First-principles data

Formula & Case & Functional & Remark & Shortest bond length Si-Ni [Å] & Longest bond length Si-Ni [Å] & Bond length Si-Si [Å] & Bond length Si-F (to the adsorbate) [Å] \\
\hline
bare NiSi(010), in the setting Pnma, whose b is the shortest axis & surface Si atom (bonded to 4 Ni and Si, and to F of the adsorbate; 0.1 Å above the adsorbate-free surface's top heavy atom; one of 2 alike) beside reacted WF6 (split into F5W (on Si) and F (on Si)), coverage 0.89 per nm² & r2SCAN+rVV10 & the thin slab distorts; the surface is metastable, as it has a lower form; other products may be lower & 2.27 & 2.44 & 2.49 & 1.60 \\